At the DFT (r2SCAN) level, Ba5(BO3)3Br in C2221 shows a largest squared electromechanical coupling factor for thickness-shear vibration of 2.4 %, a largest effective e31 of a substrate-clamped film of 0.42 C/m² and a maximum thin-film energy harvesting figure of merit of 1.6 GPa. At the DFT (r2SCAN) level, Hg1 S2 Zn1 in Pmc21, no. 26 shows a largest squared electromechanical coupling factor for thickness-shear vibration of 3.7 %, a largest effective e31 of a substrate-clamped film of 0.56 C/m² and a maximum thin-film energy harvesting figure of merit of 2.5 GPa.